According to PBE, Nb2LiRbO6 [R3] (remark: doubtful) has a mean electron effective mass of 2.20 electron masses.

According to PBEsol, Al2Ga3InN6 [Cm] has a mean electron effective mass of 0.19 electron masses.